1. In3B3P5As (P3m1), Al incorporated on the In sublattice (site 2 of 3), sublattice concentration 1/9: r2SCAN+SOC DOS near E_F (about ±0.4 eV) 0.073 states/eV per atom
2. SrPd4Si2 (P42/mnm), (001) surface, 9.4 Å film: PET-OMAD-S (machine-learned potential) specific surface energy 1.46 J/m²
3. AgCuIn4 (P4/mmm): HSE DOS near E_F (about ±0.4 eV) 0.318 states/eV per atom
4. Hf6PtP2 (P-62m): MS-B86bl DOS near E_F (about ±0.2 eV) 0.617 states/eV per atom
5. Zn7Al (I4/mmm): GGA-PBEsol (remark: without LO-TO splitting) highest Γ-point phonon frequency 236 cm-1
6. La3Se2S (P-3m1), neutral Se on the S site, simulation box of 24 atoms: r²SCAN DOS near E_F (about ±0.4 eV) 0.576 states/eV per atom
7. WZ gallium monoarsenide, Bi incorporated on the Ga sublattice, sublattice concentration 1/18: r²SCAN unit cell dimension a 4.029 Å, c 6.662 Å, doped-site bond distance d_avg, averaged over the 4 nearest neighbours 2.795 Å, per-atom volume change ΔV/V_0 2.931 %
8. (110)-oriented Hf3Mn2Pd surface (P4/mmm), thickness t = 9.0 Å: r²SCAN work function Φ 4.06 eV
9. IrIn (C2/m), (100) surface, 6.5 Å film: HSE (remark: doubtful: the cells may differ in a second way, such as a distortion that only some of them made, so their differences needn't come from the stated change) DOS near E_F (about ±0.2 eV) 0.347 states/eV per atom
10. Ba2HgPSb (P-1), neutral O in an interstitial position, simulation box of 30 atoms: evGW0@r2SCAN theoretical largest spacing between adjacent energy levels near the Fermi level 0.732 eV, theoretical E_LUMO − E_HOMO 0.732 eV
11. ordered ZnTe0.6Se0.4 (C2): Stillinger-Weber (force field) incompressibility 71 GPa
12. Sc2GeS (R-3m), (10-10) surface, 6.4 Å film: r²SCAN specific surface energy 1.61 J/m²